First-principles data

| Crystal | Case | Method | Remark | Result |
|---|---|---|---|---|
| R3m Sb2TeSe2(0001) on Pn-3m Cu2O(111) | - | r2SCAN+rVV10 | - | work of separation W_sep 0.78 J m-2; shortest film–substrate distance 2.20 Å |
| a-SiO2/largely crystalline HfO2 with a dipole layer of mixed oxide, 75% P plus 25% Nd | - | r2SCAN with HSE06's opening | a learned potential made the glass; 4f levels left out | computed bandgap (slab calculation) 4.815 eV |
| amorphous Tm0.5Zn0.5O0.91N0.23 on 4H-SiC | - | r2SCAN with hybrid band edges | a learned potential made the glass; 4f levels left out | hole tunneling barrier 1.068 eV |
| 1L-PtSSe/1L-MoSTe | - | r2SCAN+rVV10 with HSE06 band edges | - | conduction band offset ΔEc (positive if lower in MoSTe) -0.567 eV |
| C49-TiSi2(021)/Si(110):Cl_i (interface site) | sheet concentration of 1.19×10¹⁴ atoms/cm² | DFT-HSE06 | another sort of site lies lower; an idealized interface; the same calculation in r2SCAN failed its lab check | ΦBn 0.43 eV; hole Schottky barrier height 0.72 eV |
| BaF2(111) (Fm-3m) deposited on TaN(100) (Fm-3m) | - | r2SCAN+rVV10 | this method missed its lab check | clamped-ion relative permittivity of the film in the thickness direction 2.30 |
| β-Al1.5In0.25Ga0.25O3/β-Al0.5In0.25Ga1.25O3 on β-Al0.5In0.25Ga1.25O3(010) | - | a dielectric-dependent hybrid+SOC | - | conduction band offset ΔEc (positive if lower in β-Al1.5In0.25Ga0.25O3) -0.720 eV; computed Eg(β-Al1.5In0.25Ga0.25O3) 6.124 eV; computed Eg(β-Al0.5In0.25Ga1.25O3) 5.135 eV |
| AlP(110) (F-43m) deposited on ScAl3N4(010) (Cm) [wurtzite (11-20)] | - | r2SCAN+rVV10 | - | work of separation W_sep 1.51 J m-2; shortest film–substrate distance 1.78 Å; interface dipole potential 1.95 eV |
| LaRhO3(001) (Pnma) deposited on ZnAs(010) (Pbca) | - | r2SCAN+rVV10 | - | work of separation W_sep 1.57 J m-2; shortest film–substrate distance 1.81 Å; interface dipole potential 0.20 eV |
| Ni3Si(100) (Pm-3m) deposited on ZrGeO4(001) (I41/a) | - | r2SCAN+rVV10 | this method failed a lab check: work of separation | work of separation W_sep 1.55 J m-2 |
| YP(100) (Fm-3m) deposited on SrNb2O6(011) (P21/c) | - | r2SCAN+rVV10 | - | shortest film–substrate distance 2.27 Å; interface dipole potential 1.40 eV |
| ZrW2/AlSb(001) | - | r2SCAN with HSE06 band edges | this method failed its lab check | n-type barrier height 0.96 eV; p-type barrier height 0.61 eV |